When Bi_Te (next to 4 Cd) in rhombohedral Cd4HgZnTe6 in R3 (1 in 12) is calculated with DFT-PBEsol (remark: doubtful), the total spin moment per cell is 0.483 μ_B and the maximum local spin moment is 0.097 μ_B.

When the orthorhombic La2AgCu (100) surface in Pmn21 (4.7 Å film) is calculated with r2SCAN+SOC, the work function is 2.94 eV.

When hexagonal VIr3 in P63/mmc is calculated with MS-B86bl (remark: doubtful: it includes the strain energy of another functional's geometry), the formation energy per atom is -0.55 eV/atom.

We ran DFT-r2SCAN on Li_Pd (site 1 of 5) in tetragonal NbPd14Zn in P4/mmm (1 in 28) and found that its substitution energy is -0.92 eV.

We ran DFT-PBEsol on the monoclinic Ba3LaS4 (010) surface in P2/c (8.7 Å film) and found that its work function is 1.72 eV.

When C substituting for P (site 2 of 2) in InGa2PAs2 in P3m1 (1 in 8) is calculated with PET-OMat-S (machine-learned potential), the substitution energy is 2.97 eV.

When Hf_Pt in hexagonal Pt2B in P63/mmc (25% Hf) is calculated with DFT-r2SCAN, the average DOS within approximately ±0.4 eV of the Fermi level is 0.569 states/eV per atom.

When hexagonal NbSe2 in P63/mmc is calculated with MS-PBEl, the average DOS within approximately ±0.4 eV of the Fermi level is 0.603 states/eV per atom.

When orthorhombic Pt3Ag7 in Pmm2 is calculated with DFT-PBEsol, the theoretical bandgap energy is 0.00 eV.

We ran optB86b-vdW on As_Ta in 2H-TaS2 (1 in 8) (remark: doubtful: the cells may differ in a second way, such as a distortion that only some of them made, so their differences needn't come from the stated change) and found that its average DOS within approximately ±0.4 eV of the Fermi level is 0.509 states/eV per atom.

We ran DFT-r2SCAN on a neutral Ga vacancy (4-fold site) in Sr2Au4InGa3 in P-4m2 (30-atom cell, from the pure elements) and found that its defect formation enthalpy ΔHf is 0.97 eV.

When orthorhombic TaNb2Si6 in C222 is calculated with OFR2, the volume per atom is 14.4 Å^3/atom.

We ran HISS+SOC on orthorhombic Pb5S3SeTe in Imm2 and found that its theoretical bandgap energy is 0.22 eV.

When the (001) surface of Li2O in P42/mnm (9.2 Å film) is calculated with DFT-r2SCAN, the valence band maximum below the vacuum level is 5.02 eV.

We ran DFT-PBEsol on a neutral O vacancy (site 1 of 4) in Sn6GeO8 in P63mc (30-atom cell, from the pure elements) and found that its defect formation enthalpy ΔHf is 3.69 eV.

We ran PET-OMat-S (machine-learned potential) on the rhombohedral MgY4Zn2Al (10-10) surface in R-3m (4.4 Å film) and found that its surface energy σ is 1.02 J/m².

We ran DFT (LDA) on an atomically thin sheet of trigonal VSn2Se6 in P-31m (1 layer) and found that its work function is 5.97 eV.

When neutral V_La (next to 6 Se) in orthorhombic La4SSe5 in Immm (30-atom cell, from the pure elements) is calculated with MACE-MPA-0 (machine-learned potential), the defect formation enthalpy ΔHf is 7.90 eV.

When Pd_Ta in trigonal TaSi2 in P3212 (1 in 9) is calculated with DFT-r2SCAN, the lattice parameter a is 4.747 Å, the c is 6.609 Å, the average bond length at the dopant site (10 nearest neighbors) is 2.722 Å and the atomic volume change ΔΩ/Ω0 is -0.311 %.

We ran DFT-r2SCAN on a neutral Au vacancy (12-fold site) in LaAu9Zn3 in P-1 (26-atom cell, from the pure elements) and found that its defect formation enthalpy ΔHf is 0.59 eV.

When monoclinic Ag2Cu3In in Cm is calculated with DFT-r2SCAN (remark: doubtful: it relaxed to a cell whose proportions differ from the given one's by over 8%), the formation energy per atom is 0.06 eV/atom.

We ran DFT-r2SCAN on the monoclinic CaMg5Sn6 (010) surface in C2/m (7.2 Å film) and found that its theoretical bandgap energy is 0.00 eV.

We ran MS-PBEl on the (10-11) surface of Ir2PdSn4 in R-3m (10.8 Å film) and found that its theoretical bandgap energy is 0.00 eV.

When hexagonal PdAu3Cu2In3 in P-62m is calculated with SOGGA, the average DOS within approximately ±0.4 eV of the Fermi level is 0.324 states/eV per atom.